First-principles data

According to r2SCAN, monoclinic YGa3O6 (space group P21/c) has a volumetric mass density of 5.48 g/cm^3, an energy relative to the most stable decomposition products of 70 meV per atom and a crystal binding energy relative to isolated atoms of 5.47 eV atom⁻¹.
At the r²SCAN+rVV10 level, trigonal Cu3Sb2 (space group P-3) shows a net magnetization of 0.0 Bohr magnetons per atom.
At the r2SCAN level, monoclinic Ba5CAs2 (space group P21) shows a volumetric mass density of 4.51 g/cm^3, an energy relative to the most stable decomposition products of -9 meV per atom and a crystal binding energy relative to isolated atoms of 3.83 eV atom⁻¹.
According to r2SCAN, orthorhombic Au2GeMoO6 (space group C2221) has a calculated band gap of 0.0 eV.
According to r2SCAN, orthorhombic ZnVN2 (space group Pna21) has a modulus of rigidity of 54 GPa and a Young's modulus (Y) of 147 GPa.
At the r2SCAN level, monoclinic W4B (space group C2/m) shows a formation energy per atom of 0.0 eV atom⁻¹.
According to r2SCAN, the (10-11) hexagonal ScRe2Os2B3C2 surface (space group P63/mmc) has a surface energy of 2.9 J m-2.
At the rev-vdW-DF2 level, rhombohedral Ge2Se3 (space group R-3m) shows a mean atomic volume of 22 Å³/atom.
According to r²SCAN+rVV10, monoclinic Fe3Ni3Sb4 (space group C2/m) (remark: the magnetic order is undecided) has a net magnetization of 0.8 Bohr magnetons per atom.
According to r²SCAN+rVV10, Mg2ZrSe4 (space group Cmmm) has a net magnetization of 0.0 Bohr magnetons per atom.
At the r²SCAN+U level, orthorhombic FeAlBO4 (space group Pnma) shows a modulus of rigidity of 72 GPa and a Young's modulus (Y) of 191 GPa.
At the vdW-DF3-opt2 level, BiB4N4 (space group R-3m) shows a volumetric mass density of 4.08 g/cm^3 and a Fermi-level density of states of 0.054 per eV per atom.
At the r²SCAN+rVV10 level, hexagonal P4S10 (space group P63mc) shows a volumetric mass density of 1.90 g/cm^3 and a crystal binding energy relative to isolated atoms of 3.40 eV atom⁻¹. As measured, P4S10 (P-1) has a density of 2.03 g/cm³ (given as relative density).
According to r2SCAN, orthorhombic LaMgTiN3 (space group Imm2) has a volumetric mass density of 5.45 g/cm^3, an energy relative to the most stable decomposition products of 50 meV per atom and a crystal binding energy relative to isolated atoms of 5.62 eV atom⁻¹.
At the r²SCAN+rVV10 level, C15 NbCo2 (space group Fd-3m) shows a volumetric mass density of 9.07 g/cm^3, an energy relative to the most stable decomposition products of 10 meV per atom, a crystal binding energy relative to isolated atoms of 5.66 eV atom⁻¹ and a Fermi-level density of states of 0.67 per eV per atom.
According to r2SCAN, Ca2MgI6 (space group P-31m) has a volumetric mass density of 4.17 g/cm^3, an energy relative to the most stable decomposition products of 75 meV per atom and a crystal binding energy relative to isolated atoms of 3.07 eV atom⁻¹.
According to r2SCAN, Ba5AuSb3 (space group P63/mcm) has a formation energy per atom of -1.2 eV atom⁻¹.
According to r²SCAN+rVV10, rhombohedral (H3O)Ru3O6(SO4)2 (space group R3m) (remark: the magnetic order is undecided) has a maximum local magnetic moment of 0.99 μ_B, a magnetization of 0.06 T, a magnitude of the spin polarization at the Fermi level of 4 % and a min(E_non-FM) − EFM of -65 meV per magnetic atom.
According to r²SCAN+U, the (110) orthorhombic KFeO2 surface (space group Pna21) has an IP of 3.3 eV.
At the r2SCAN level, LiSrCuO2 (space group P4122) shows a mean atomic volume of 13 Å³/atom.
According to r²SCAN+rVV10, orthorhombic NbSeF2 (space group Cmmm) has a mean atomic volume of 15 Å³/atom.
At the PBEsol level, tetragonal TiCrMnC (space group P4/mmm) shows a bulk elastic modulus of 201 GPa.
At the r²SCAN+rVV10 level, the (010) orthorhombic SrMg2O3 surface (space group Immm) shows a surface energy of 1.2 J m-2.
At the r2SCAN level, cubic NiZn3 (space group Pm-3m) shows a formation energy per atom of -0.2 eV atom⁻¹.